formula; space group; method; spectral reflectance R(λ) at 450 nm [%]; spectral reflectance R(λ) at 550 nm [%]; spectral reflectance R(λ) at 633 nm [%]; spectral reflectance R(λ) at 650 nm [%]
TaNb6Pt; Amm2; r²SCAN; 56; 65; 68; 68
Zn5GaAl2; Pbam; r²SCAN; 85; 78; 78; 80
Y2VMoSi2C; Cm; r²SCAN; 46; 49; 52; 51
CuAu3Zn; C2/c; r²SCAN; 49; 72; 89; 90
CaZn4Ga3; P4/mmm; r²SCAN; 57; 47; 49; 51
Li3CdGa; P21/m; r²SCAN; 47; 50; 54; 54
PtCd4; Im-3m; r²SCAN; 63; 69; 72; 72
Sr3MgGa2; P4/mmm; r²SCAN; 57; 65; 66; 66
SrAu2As4; Fddd; r2SCAN+rVV10; 47; 45; 42; 42
LaMgZn2; P63/mmc; r²SCAN; 64; 64; 64; 63
LaZrNbN3; P21/m; r²SCAN; 36; 33; 34; 35
SrMnCuAs2; I-4m2; r²SCAN; 35; 32; 29; 28
Hf3Ru2Pt; P4/mmm; r²SCAN; 40; 43; 52; 54
AgRh2S4; Fd-3m; r²SCAN; 41; 39; 37; 37
Ag5Au; Cmmm; r²SCAN; 88; 95; 96; 96
LaAg2SnSe4; P2/m; r2SCAN+rVV10; 36; 27; 30; 31
CaRh3Sn2; P6mm; r²SCAN; 48; 52; 65; 66
EuAuCd; Pnma; r²SCAN; 53; 57; 60; 62
Pd3Zn2Al2; R-3m; r²SCAN; 56; 75; 78; 78
MgTi2Ta; P4/mmm; r²SCAN; 49; 54; 59; 59
YTi2Ir3; P4/mmm; r²SCAN; 49; 55; 58; 58
Pt5Ag4; I4/mmm; r²SCAN; 58; 65; 69; 70
HfCo2Ir; P4/mmm; r²SCAN; 55; 59; 55; 54
La3AlGe; Fmmm; r²SCAN; 56; 59; 56; 56
TiCrMnAl; F-43m; r²SCAN; 50; 53; 54; 54
MgZnGe; Pnma; r²SCAN; 66; 59; 56; 56
TaRuRhGe; I-4m2; r²SCAN; 54; 54; 53; 54
YPd7Sb2; I4/mmm; r²SCAN; 55; 56; 58; 58
AgTe3; I4/mmm; r2SCAN+rVV10; 76; 74; 74; 75
Hf4MoPd; P4/mmm; r²SCAN; 55; 50; 52; 53
Sr2PtAu3Zn4; P-4m2; r²SCAN; 63; 70; 70; 70
BaIn5; Cmmm; r²SCAN; 71; 77; 79; 79